First-principles data

r2SCAN+rVV10 run on Te2S5 (space group P2/c) finished: formation energy = 0.1 eV per atom
r2SCAN run on CaZrSe3 (space group C2/m) finished: formation energy = -1.8 eV per atom
r2SCAN run on hexagonal CsTiF3 (space group No. 187) finished: formation energy = -3.1 eV per atom
r2SCAN run on monoclinic Ba3ZrO5 (space group No. 13) finished: formation energy = -3.2 eV per atom
r2SCAN+U run on orthorhombic Ni2FeGaMo2O8 (space group No. 51) finished: formation energy = -1.7 eV per atom
r2SCAN+rVV10 run on tetragonal GeV2O7 (space group No. 113) finished: formation energy = -2.3 eV per atom
r2SCAN run on orthorhombic YRhCdSi (space group No. 63), NSP calculation finished: formation energy = -0.8 eV per atom
r2SCAN run on trigonal RbInGeCl6 (space group No. 143), NSP calculation finished: formation energy = -1.4 eV per atom
r2SCAN run on cubic Ti7Mn8In (space group No. 221) finished: formation energy = -0.1 eV per atom
r2SCAN+rVV10 run on triclinic HfTaMoSe6 (space group No. 2) finished: formation energy = -1.0 eV per atom
r2SCAN run on triclinic Ca3NbO5 (space group No. 1) finished: formation energy = -3.1 eV per atom
r2SCAN run on AlIrO3 (space group P21/c) finished: formation energy = -2.0 eV per atom
r2SCAN+rVV10 run on tetragonal ordered ZnSn0.5Si0.5N2 (space group No. 134) finished: formation energy = -0.3 eV per atom
r2SCAN run on tetragonal MgHfAl (space group No. 123) finished: formation energy = -0.1 eV per atom
r2SCAN run on monoclinic ordered W0.5Mo1.5N3 (space group No. 12) finished: formation energy = -0.4 eV per atom
r2SCAN run on monoclinic HfMo2O5 (space group No. 14) finished: formation energy = -2.5 eV per atom
r2SCAN+rVV10 run on ScAs3Se6 (space group P2/m) finished: formation energy = -0.6 eV per atom
r2SCAN+rVV10 run on monoclinic ScSbF6 (space group No. 4) finished: formation energy = -3.4 eV per atom
r2SCAN+U run on monoclinic Sr2YCoO5 (space group No. 9) finished: formation energy = -2.8 eV per atom
r2SCAN run on Ta4N (space group P21/c) finished: formation energy = -0.6 eV per atom
r2SCAN run on tetragonal YCo3Ag3 (space group No. 139) finished: formation energy = 0.0 eV per atom
r2SCAN+rVV10 run on orthorhombic Ti2O3(SO4) (space group No. 72) finished: formation energy = -2.5 eV per atom
r2SCAN+U run on orthorhombic scandium fluoride (space group No. 62), NSP calculation finished: formation energy = -4.2 eV per atom [lab value: ScF3 (Pm-3m): formation enthalpy = -1629.2 kJ/mol (298 K)]
r2SCAN run on orthorhombic Ba2WPN5 (space group No. 26) finished: formation energy = -1.0 eV per atom